| formula | symmetry | theory | energy lowering from the most stable collinear to a spiral spin structure [meV per magnetic atom] | spin-spiral twist rate q [° per nm] | spin-spiral period length 2π/q [Å] | departure from collinearity between the closest mutually rotated neighbouring moments in the spiral [°] |
|---|---|---|---|---|---|---|
| Na3Cu3O4 | C2/m | r²SCAN+U | 1.4 | 241 | 15 | 70 |
| Zn11Fe2O14 | R3m | r²SCAN+U | 9.2 | 373 | 10 | 60 |